[r2SCAN+rVV10] Li3BiMg2O6 (Fddd), (010) surface: ionisation potential from a semi-local functional = 6.19 eV, E_vac − E_CBM (semilocal DFT) = 3.35 eV
[r2SCAN+rVV10] LaY2O3(OH)Se (R-3m), (0001) surface: ionisation potential from a semi-local functional = 2.48 eV, E_vac − E_CBM (semilocal DFT) = -0.10 eV
[r2SCAN+rVV10] Cs2Mg2AlSbTe3 (Cm, No. 8), (010) slab: ionisation potential from a semi-local functional = 2.32 eV, E_vac − E_CBM (semilocal DFT) = 0.33 eV
[r2SCAN+rVV10] NbTcO6 (P-42_1m, No. 113), (001) slab (remark: the crystal distorts in a learned potential): ionisation potential from a semi-local functional = 7.89 eV, E_vac − E_CBM (semilocal DFT) = 6.29 eV
[r2SCAN] Zn2PI (I-42d, No. 122), (101) slab: ionisation potential from a semi-local functional = 5.66 eV, E_vac − E_CBM (semilocal DFT) = 3.27 eV
[r2SCAN+rVV10] ScAlTeS2 (P-3m1, No. 164), (0001) slab (remark: about 2.3 eV less on a face of like energy): ionisation potential from a semi-local functional = 7.37 eV, E_vac − E_CBM (semilocal DFT) = 5.18 eV
[r2SCAN+rVV10] Cs2Ba2SrO4 (R-3m, No. 166), (0001) slab: ionisation potential from a semi-local functional = 1.67 eV, E_vac − E_CBM (semilocal DFT) = -0.33 eV
[r2SCAN+rVV10] Li2PbTeO6 (P312, No. 149), (11-21) slab: ionisation potential from a semi-local functional = 6.46 eV, E_vac − E_CBM (semilocal DFT) = 5.51 eV